Compound; Case; Theory; Remark; Result
a-SiBCN containing 8 at.% H (Si28B24N54C8H10 cell); reaction B-C + NH3 → B-NH2 + H-C of one molecule with one B-C bond, one representative reaction site, r(B–C) = 1.57 Å, first shell of attacked B: 2 N + 1 C, of leaving C: 2 B + 2 Si, at 108°, 113° and 114° from the C–B bond; r²SCAN+rVV10; "the glass is a bond-switching model; this glass's gap and easiest reactions may be those of defects"; "change in zero-point energy on forming the prereaction complex from the gas-phase molecule and the empty glass 0.16 eV; zero-point energy correction to the transition-state energy relative to the free gas and the empty glass 0.06 eV; ZPE correction to the reaction energy (from the gas-phase molecule and pristine glass) 0.16 eV"
amorphous silicon nitride with 20 at.% incorporated H (SiN:H, simulated as Si44N62H26); reaction Si-H + H2O → Si-OH + H2 of one molecule with one Si-H bond, one representative 1.47 Å bond, attacked Si coordinated by 1 H and 3 N, leaving H by 1 Si; r²SCAN+rVV10; the glass is a bond-switching model; "change in zero-point energy on forming the prereaction complex from the gas-phase molecule and the empty glass 0.11 eV; zero-point energy correction to the transition-state energy relative to the free gas and the empty glass -0.04 eV; ZPE of products minus ZPE of reactants (free gas and empty glass as reactants, by-product removed to the gas phase) -0.15 eV"
borophosphosilicate glass with three B and two P to 14 Si (modelled as Si28B6P4O75); reaction P=O + HF → P(F)-OH of one molecule with one P=O bond, at one 1.45 Å bond picked as typical, with the attacked P bonded to O at 1.45, O at 1.57, O at 1.57 and O at 1.58 Å, and the double bond's O to P at 1.45 Å, the 2nd of 2 such; r²SCAN+rVV10; the glass is a bond-switching model; "change in zero-point energy on forming the prereaction complex from the gas-phase molecule and the empty glass 0.07 eV; zero-point energy correction to the transition-state energy relative to the free gas and the empty glass 0.04 eV; ZPE correction to the reaction energy (from the gas-phase molecule and pristine glass) 0.13 eV"
amorphous Si4O5N2; reaction Si-O + HF → Si-F + H-O of one molecule with one Si-O bond, at one 1.59 Å bond picked as typical, with the attacked Si bonded to 4 O, and the leaving O to 2 Si at an angle of 128° to the bond; r²SCAN+rVV10; a learned potential made the glass; change in zero-point energy on forming the prereaction complex from the gas-phase molecule and the empty glass 0.08 eV